{"formula": "Sr3MgSi2O8", "sg": "C2/c", "xc": "r2SCAN shifted to the HSE06 gap", "onset of direct absorption at 1 per μm [eV]": 7.01, "calculated onset above band gap [eV]": 0.43, "onset of direct absorption at 10 per μm [eV]": 7.75, "direct absorption at 589 nm [per μm]": 0.00, "efficiency of an ideal solar cell 0.5 μm thick by direct absorption [%]": 0.0}
{"formula": "orthorhombic B2 Ge1 La2 O8", "sg": "Pbcn", "xc": "r2SCAN shifted to the HSE06 gap", "onset of direct absorption at 1 per μm [eV]": 6.66, "calculated onset above band gap [eV]": 0.19, "onset of direct absorption at 10 per μm [eV]": 7.03, "direct absorption at 589 nm [per μm]": 0.00, "efficiency of an ideal solar cell 0.5 μm thick by direct absorption [%]": 0.0}
{"formula": "rhombohedral gallium(III) phosphate", "sg": "R-3", "xc": "r2SCAN shifted to the HSE06 gap", "onset of direct absorption at 1 per μm [eV]": 7.49, "calculated onset above band gap [eV]": 0.72, "onset of direct absorption at 10 per μm [eV]": 8.38, "direct absorption at 589 nm [per μm]": 0.00, "efficiency of an ideal solar cell 0.5 μm thick by direct absorption [%]": 0.0}
{"formula": "C10H14Cd2Cl4CuN4O8", "sg": "P-1", "xc": "r2SCAN+rVV10 shifted to the HSE06 gap", "onset of direct absorption at 1 per μm [eV]": 4.84, "calculated onset above band gap [eV]": 0.99, "onset of direct absorption at 10 per μm [eV]": 5.38, "direct absorption at 589 nm [per μm]": 0.00, "efficiency of an ideal solar cell 0.5 μm thick by direct absorption [%]": 0.0}
{"formula": "Li3AgO3", "sg": "P42/mnm", "xc": "r2SCAN shifted to the HSE06 gap", "onset of direct absorption at 1 per μm [eV]": 3.09, "calculated onset above band gap [eV]": 0.23, "onset of direct absorption at 10 per μm [eV]": 3.16, "direct absorption at 589 nm [per μm]": 0.00, "efficiency of an ideal solar cell 0.5 μm thick by direct absorption [%]": 3.4}
{"formula": "hexagonal Al1 La3 Se7 Zn1", "sg": "P6_3", "xc": "r2SCAN+rVV10 shifted to the HSE06 gap", "onset of direct absorption at 1 per μm [eV]": 3.08, "calculated onset above band gap [eV]": 0.41, "onset of direct absorption at 10 per μm [eV]": 3.49, "direct absorption at 589 nm [per μm]": 0.00, "efficiency of an ideal solar cell 0.5 μm thick by direct absorption [%]": 3.8}
{"formula": "triclinic Br8 Na1 Pb2 Pu1", "sg": "P-1", "xc": "r2SCAN+rVV10 shifted to the HSE06 gap", "onset of direct absorption at 1 per μm [eV]": 4.51, "calculated onset above band gap [eV]": 1.33, "onset of direct absorption at 10 per μm [eV]": 5.53, "direct absorption at 589 nm [per μm]": 0.00, "efficiency of an ideal solar cell 0.5 μm thick by direct absorption [%]": 0.3}
{"formula": "TiNbO4(OH)", "sg": "Pnma", "xc": "r2SCAN+rVV10 shifted to the HSE06 gap", "onset of direct absorption at 1 per μm [eV]": 4.86, "calculated onset above band gap [eV]": 0.23, "onset of direct absorption at 10 per μm [eV]": 4.97, "direct absorption at 589 nm [per μm]": 0.00, "efficiency of an ideal solar cell 0.5 μm thick by direct absorption [%]": 0.0}
{"formula": "monoclinic Cl3 K2 N3 O6 Pt1", "sg": "P2_1/m", "xc": "r2SCAN shifted to the HSE06 gap", "onset of direct absorption at 1 per μm [eV]": 4.08, "calculated onset above band gap [eV]": 0.01, "onset of direct absorption at 10 per μm [eV]": 4.20, "direct absorption at 589 nm [per μm]": 0.00, "efficiency of an ideal solar cell 0.5 μm thick by direct absorption [%]": 0.0}
{"formula": "CaEuH2Br2", "sg": "P4mm", "xc": "r2SCAN shifted to the HSE06 gap", "onset of direct absorption at 1 per μm [eV]": 2.87, "calculated onset above band gap [eV]": 0.10, "onset of direct absorption at 10 per μm [eV]": 3.25, "direct absorption at 589 nm [per μm]": 0.00, "efficiency of an ideal solar cell 0.5 μm thick by direct absorption [%]": 5.8}
{"formula": "trigonal F9 Ni2 Pb1 Tl3", "sg": "P-3m1", "xc": "r2SCAN+U shifted to the HSE06 gap", "onset of direct absorption at 1 per μm [eV]": 4.88, "calculated onset above band gap [eV]": 0.06, "onset of direct absorption at 10 per μm [eV]": 5.30, "direct absorption at 589 nm [per μm]": 0.00, "efficiency of an ideal solar cell 0.5 μm thick by direct absorption [%]": 0.0}
{"formula": "monoclinic Be1 Se2 Zn1", "sg": "Cm", "xc": "r2SCAN shifted to the HSE06 gap", "onset of direct absorption at 1 per μm [eV]": 3.60, "calculated onset above band gap [eV]": 0.08, "onset of direct absorption at 10 per μm [eV]": 4.56, "direct absorption at 589 nm [per μm]": 0.00, "efficiency of an ideal solar cell 0.5 μm thick by direct absorption [%]": 0.9}
{"formula": "MgSO4·4H2O", "sg": "P21/c", "xc": "r2SCAN+rVV10 shifted to the HSE06 gap", "onset of direct absorption at 1 per μm [eV]": 8.04, "calculated onset above band gap [eV]": 0.61, "onset of direct absorption at 10 per μm [eV]": 9.37, "direct absorption at 589 nm [per μm]": 0.00, "efficiency of an ideal solar cell 0.5 μm thick by direct absorption [%]": 0.0}
{"formula": "orthorhombic Cs3 F6 Ti1", "sg": "Immm", "xc": "r2SCAN+U shifted to the HSE06 gap", "onset of direct absorption at 1 per μm [eV]": 5.67, "calculated onset above band gap [eV]": 2.47, "onset of direct absorption at 10 per μm [eV]": 8.42, "direct absorption at 589 nm [per μm]": 0.00, "efficiency of an ideal solar cell 0.5 μm thick by direct absorption [%]": 0.2}
{"formula": "C9H7N3O", "sg": "C2/c", "xc": "r2SCAN+rVV10 shifted to the HSE06 gap", "onset of direct absorption at 1 per μm [eV]": 3.65, "calculated onset above band gap [eV]": 0.06, "onset of direct absorption at 10 per μm [eV]": 3.77, "direct absorption at 589 nm [per μm]": 0.00, "efficiency of an ideal solar cell 0.5 μm thick by direct absorption [%]": 0.7}
{"formula": "Ba2CeSbO6", "sg": "C2/m", "xc": "r2SCAN+U shifted to the HSE06 gap", "onset of direct absorption at 1 per μm [eV]": 4.18, "calculated onset above band gap [eV]": 0.95, "onset of direct absorption at 10 per μm [eV]": 7.01, "direct absorption at 589 nm [per μm]": 0.00, "efficiency of an ideal solar cell 0.5 μm thick by direct absorption [%]": 0.2}
{"formula": "CaBiO3", "sg": "R3", "xc": "r2SCAN shifted to the HSE06 gap", "onset of direct absorption at 1 per μm [eV]": 3.26, "calculated onset above band gap [eV]": 0.18, "onset of direct absorption at 10 per μm [eV]": 3.26, "direct absorption at 589 nm [per μm]": 0.00, "efficiency of an ideal solar cell 0.5 μm thick by direct absorption [%]": 2.0}
{"formula": "rhombohedral In1 S21 Si3 Y9", "sg": "R3", "xc": "r2SCAN shifted to the HSE06 gap", "onset of direct absorption at 1 per μm [eV]": 3.38, "calculated onset above band gap [eV]": 0.38, "onset of direct absorption at 10 per μm [eV]": 3.79, "direct absorption at 589 nm [per μm]": 0.00, "efficiency of an ideal solar cell 0.5 μm thick by direct absorption [%]": 2.1}
{"formula": "C13H16O2", "sg": "P-1", "xc": "r2SCAN+rVV10 shifted to the HSE06 gap", "onset of direct absorption at 1 per μm [eV]": 3.81, "calculated onset above band gap [eV]": 0.12, "onset of direct absorption at 10 per μm [eV]": 3.90, "direct absorption at 589 nm [per μm]": 0.00, "efficiency of an ideal solar cell 0.5 μm thick by direct absorption [%]": 0.2}
{"formula": "rhombohedral Cl6 Li2 Na1 Y1", "sg": "R3", "xc": "r2SCAN shifted to the HSE06 gap", "onset of direct absorption at 1 per μm [eV]": 6.69, "calculated onset above band gap [eV]": 0.08, "onset of direct absorption at 10 per μm [eV]": 6.80, "direct absorption at 589 nm [per μm]": 0.00, "efficiency of an ideal solar cell 0.5 μm thick by direct absorption [%]": 0.0}
{"formula": "tetragonal Ca1 Cu1 F1 S1", "sg": "P4/nmm", "xc": "r2SCAN shifted to the HSE06 gap", "onset of direct absorption at 1 per μm [eV]": 2.95, "calculated onset above band gap [eV]": 0.05, "onset of direct absorption at 10 per μm [eV]": 3.81, "direct absorption at 589 nm [per μm]": 0.00, "efficiency of an ideal solar cell 0.5 μm thick by direct absorption [%]": 4.9}
{"formula": "orthorhombic La5 O12 Y3", "sg": "I2_12_12_1", "xc": "r2SCAN shifted to the HSE06 gap", "onset of direct absorption at 1 per μm [eV]": 5.03, "calculated onset above band gap [eV]": 0.36, "onset of direct absorption at 10 per μm [eV]": 5.84, "direct absorption at 589 nm [per μm]": 0.00, "efficiency of an ideal solar cell 0.5 μm thick by direct absorption [%]": 0.0}
{"formula": "orthorhombic Au1 K1 S1", "sg": "Cmcm", "xc": "r2SCAN+rVV10 shifted to the HSE06 gap", "onset of direct absorption at 1 per μm [eV]": 3.46, "calculated onset above band gap [eV]": 0.47, "onset of direct absorption at 10 per μm [eV]": 3.70, "direct absorption at 589 nm [per μm]": 0.00, "efficiency of an ideal solar cell 0.5 μm thick by direct absorption [%]": 1.7}
{"formula": "orthorhombic Cu1 P1 Rb2 S4", "sg": "Fddd", "xc": "r2SCAN+rVV10 shifted to the HSE06 gap", "onset of direct absorption at 1 per μm [eV]": 3.02, "calculated onset above band gap [eV]": 0.20, "onset of direct absorption at 10 per μm [eV]": 4.20, "direct absorption at 589 nm [per μm]": 0.00, "efficiency of an ideal solar cell 0.5 μm thick by direct absorption [%]": 4.3}
{"formula": "orthorhombic Al1 F6 Fr1 Ni1", "sg": "Imma", "xc": "r2SCAN+U shifted to the HSE06 gap", "onset of direct absorption at 1 per μm [eV]": 6.78, "calculated onset above band gap [eV]": 0.41, "onset of direct absorption at 10 per μm [eV]": 7.61, "direct absorption at 589 nm [per μm]": 0.00, "efficiency of an ideal solar cell 0.5 μm thick by direct absorption [%]": 0.0}
{"formula": "rhombohedral Al5 S21 Y9", "sg": "R3", "xc": "r2SCAN shifted to the HSE06 gap", "onset of direct absorption at 1 per μm [eV]": 3.77, "calculated onset above band gap [eV]": 0.41, "onset of direct absorption at 10 per μm [eV]": 4.06, "direct absorption at 589 nm [per μm]": 0.00, "efficiency of an ideal solar cell 0.5 μm thick by direct absorption [%]": 0.5}
{"formula": "BaZn2F6", "sg": "P-31m", "xc": "r2SCAN shifted to the HSE06 gap", "onset of direct absorption at 1 per μm [eV]": 8.04, "calculated onset above band gap [eV]": 0.92, "onset of direct absorption at 10 per μm [eV]": 8.87, "direct absorption at 589 nm [per μm]": 0.00, "efficiency of an ideal solar cell 0.5 μm thick by direct absorption [%]": 0.0}
{"formula": "rhombohedral molybdenum(III) fluoride", "sg": "R-3c", "xc": "r2SCAN+U shifted to the HSE06 gap", "onset of direct absorption at 1 per μm [eV]": 4.23, "calculated onset above band gap [eV]": 0.21, "onset of direct absorption at 10 per μm [eV]": 4.87, "direct absorption at 589 nm [per μm]": 0.00, "efficiency of an ideal solar cell 0.5 μm thick by direct absorption [%]": 0.0}
{"formula": "trigonal Cl9 Cs3 Li2 U1", "sg": "P-3m1", "xc": "r2SCAN+U shifted to the HSE06 gap", "onset of direct absorption at 1 per μm [eV]": 4.44, "calculated onset above band gap [eV]": 1.22, "onset of direct absorption at 10 per μm [eV]": 5.62, "direct absorption at 589 nm [per μm]": 0.00, "efficiency of an ideal solar cell 0.5 μm thick by direct absorption [%]": 0.2}
{"formula": "monoclinic Ca2 La1 O6 Ru1", "sg": "Pc", "xc": "r2SCAN shifted to the HSE06 gap", "onset of direct absorption at 1 per μm [eV]": 2.90, "calculated onset above band gap [eV]": 0.05, "onset of direct absorption at 10 per μm [eV]": 3.10, "direct absorption at 589 nm [per μm]": 0.00, "efficiency of an ideal solar cell 0.5 μm thick by direct absorption [%]": 5.5}
{"formula": "orthorhombic Cs1 K1 S1", "sg": "Pnma", "xc": "r2SCAN+rVV10 shifted to the HSE06 gap", "onset of direct absorption at 1 per μm [eV]": 3.77, "calculated onset above band gap [eV]": 0.19, "onset of direct absorption at 10 per μm [eV]": 4.30, "direct absorption at 589 nm [per μm]": 0.00, "efficiency of an ideal solar cell 0.5 μm thick by direct absorption [%]": 0.4}
{"formula": "triclinic C12H32Br2NiO4S6", "sg": "P-1", "xc": "r2SCAN+rVV10 shifted to the HSE06 gap", "onset of direct absorption at 1 per μm [eV]": 3.66, "calculated onset above band gap [eV]": 0.08, "onset of direct absorption at 10 per μm [eV]": 4.75, "direct absorption at 589 nm [per μm]": 0.00, "efficiency of an ideal solar cell 0.5 μm thick by direct absorption [%]": 0.4}